DFT results

GGA-PBEsol gives Ba2SnWS6 [Pmn21] a formation energy of -1.1 eV atom⁻¹.